Computed values

wet-etch step in which aqueous OH⁻ breaks the Al-N bond of the AlN cluster model Al(OH)₂(H₂O)-NH₂, 1 M etchant, +3 explicit H2O, hydrolytic cleavage by r²SCAN-D4/SMD//B3LYP-D4 (remark: this method missed its lab check; the change with temperature is unreliable; the metal has fewer neighbors than in many solids, so may react far more easily than its film; the metal may hold too few waters; ωB97M-V's barriers on metals are below measured ones) → lg(k/s⁻¹) per bond from Eyring theory at 80 °C and c(etchant) = 1 mol/L 11.9
the reaction Ni(Me-amd)2* → Ni(CH3NC(CH3)NCH2)(Me-amd)* + H* on Ni/Si-terminated NiSi(010) (axes b < a < c), Me-amd: N,N'-dimethylacetamidinate by optB88-vdW//rev-vdW-DF2 (remark: this method puts whole depositions too far uphill; the surface itself rearranges) → reaction energy with each species adsorbed separately -0.42 eV